DFT results

| crystal | symmetry | case | method | remark | γ_surf [J m-2] |
|---|---|---|---|---|---|
| Al4AsGaP4 (11-20) surface | R3m | 5.8 Å thin film | PET-MAD-S 1.6+D3(BJ) (machine-learned potential) | - | 1.13 |
| CoRe3 (10-10) surface | P6_3/mmc | 13.8 Å thin film | DFT-PBEsol | doubtful: it includes the strain energy of another functional's geometry | 3.82 |
| O5Ta2 (010) surface | Pmmn | 6.5 Å thin film | DFT-r2SCAN | doubtful: it includes the strain energy of another functional's geometry | 0.83 |
| Cd3S2Se (100) surface | Imm2 | 8.4 Å thin film | DFT-r2SCAN | - | 0.41 |